Computed values

formula, symmetry, system, method, remark, result
orthorhombic ordered Hg0.25Cd0.75S0.5Se0.5, Pmm2, -, mBJ, -, CBM effective mass 0.18 m0
cubic intermetallic ScPdNiIn, F-43m, -, BLYP, -, mean atomic volume 17.5 Å³/atom
monoclinic TaIn2F8 (tantalum indium fluoride), C2/m, -, hybrid DFT (HSE06), -, calculated E_gap 0.00 eV
TlSe-type KInS2, I4/mcm, -, DFT (PBEsol), -, static relative permittivity 9.3
monoclinic Re3FeB4 (rhenium iron boride), Pm, -, DFT (r2SCAN), -, "near-Fermi-level density of states (DOS, window half-width ≈ 0.4 eV) 0.466 states/eV per atom; electron spin polarization in an energy window around EF -19.86 %; highest Γ-point phonon frequency of the simulation cell 780.9 cm^-1; largest single-site spin moment (m_max) 2.663 μ_B"
ZrVCu2Ge4, P4mm, on the lattice of NbVCu2Ge4, DFT (r2SCAN), -, phonon contribution to the basal-plane electrical resistivity at 300 K 22.31 micro-ohm cm; phonon-limited resistivity along the c axis at 300 K 59.05 micro-ohm cm; dimensionless electron–phonon coupling λel-ph 0.227; electron mean free path λ (300 K) 13.92 nm
orthorhombic ordered Mg0.5Cd0.5Se0.5S0.5, Pmm2, -, DFT (r2SCAN), -, average high-frequency dielectric constant 6.780; orientationally averaged refractive index in the long-wavelength limit 2.604
cubic intermetallic Ti6MoSn, Pm-3, -, DFT (PBEsol), -, heat of formation -0.14 eV atom⁻¹
monoclinic intermetallic AgCuBi, C2/m, -, DFT (PBEsol), without LO-TO splitting, highest phonon wavenumber at q = 0 (without LO–TO splitting) 183 cm^-1
SrGaAs, P3m1, on the lattice of SrGaSb, TPSSh, -, calculated E_gap 0.89 eV
tetragonal intermetallic Hf4RhGa, P4/mmm, -, TPSS, -, heat of formation -0.50 eV atom⁻¹
In4AlN2As3, R3m, -, SevenNet-l3i5 (machine-learned potential), -, second-order elastic constant C44 17.91 GPa; Poisson's ratio νH in the Hill approximation 0.353; Vickers hardness (empirical model) 3.187 GPa; longitudinal sound velocity vl (polycrystalline) 4.117 km/s; S-wave velocity of the polycrystalline material 1.961 km/s; Debye temperature ΘD from the average sound velocity 233.1 K
monoclinic ordered Sn0.4Si0.6, Cm, -, DFT-LDA, -, calculated E_gap 0.00 eV
AgSi, Immm, -, hybrid DFT (HSE06), -, calculated E_gap 0.00 eV
trigonal ordered In0.5Ga1.5Sb, P-3m1, -, rSCAN, -, mean atomic volume 24.0 Å³/atom
monoclinic Rh4As4SO3, Cm, -, DFT (r2SCAN), without LO-TO splitting, highest phonon wavenumber at q = 0 (without LO–TO splitting) 593 cm^-1
Zr2Ni2Sn, Cmmm, -, DFT (PBEsol), without LO-TO splitting, highest phonon wavenumber at q = 0 (without LO–TO splitting) 258 cm^-1
tetragonal ordered NaIn0.5Al0.5Se2, I-4, -, AM05, doubtful: it includes the strain energy of another functional's geometry, heat of formation -0.88 eV atom⁻¹
rhombohedral GaTlPAs, R3m, on the lattice of InGaPAs, EV93, -, "near-Fermi-level density of states (DOS, window half-width ≈ 0.2 eV) 0.022 states/eV per atom"
tetragonal AgLaOSe, P4/nmm, -1% uniaxial strain along [001], vdW-DF2, -, lowest zone-centre optic mode frequency (negative when imaginary) 22.35 cm^-1
orthorhombic B4NP2As, Pmm2, -, GFN1-xTB (tight binding), -, bulk elastic modulus 184 GPa
hexagonal YVB4 (yttrium vanadium boride), P6/mmm, -, PET-OMAD-S (machine-learned potential), -, mean atomic volume 9.5 Å³/atom
Mn2Fe, C2/c, -, DFT (r2SCAN), -, heat of formation 0.51 eV atom⁻¹
monoclinic Ge6Se2Te3S, C2, -, DFT (r2SCAN), -, heat of formation -0.08 eV atom⁻¹